indium phosphide, Re_{In}, net spin 1 μB at charge +1 and 0 μB at charge 0 by r²SCAN (remark: such values missed their lab check) → emission width at 0 K (electron capture at charge +1) 0.11 eV, emission width at 0 K (hole capture at charge 0) 0.11 eV